1. ZnVSrF6 (P312): HSE06 hybrid DFT calculated bandgap 2.80 eV
2. Hf2InC (hafnium indium carbide) (R3m): HSE12s calculated bandgap 0.00 eV; vs experiment: Hf2InC (211 MAX phase, P63/mmc): band gap 0 eV (a metal, no gap)
3. Ti4CO5 (C2/m): DFT-LDA calculated bandgap 0.00 eV
4. MnAg3F7 (Cm): HSE03 calculated bandgap 2.22 eV
5. Al4GaP2Sb3 (Cm), (010) face, d_slab = 4.2 Å: HSE06 hybrid DFT calculated bandgap 2.23 eV
6. Cu7Ni3 (C2/m), (110) face, d_slab = 10.2 Å: GGA-PBEsol calculated bandgap 0.00 eV
7. PtTe (P42/mmc), (101) surface, 10.2 Å film: HISS calculated bandgap 0.80 eV; vs experiment: bulk PtTe (orthorhombic): band gap 0 eV (a metal, no gap)
8. PtNb, thin film exposing the (100) face, ca. 9 Å thick, outermost niobium exchanged for vanadium: PBEsol+SOC calculated bandgap 0.00 eV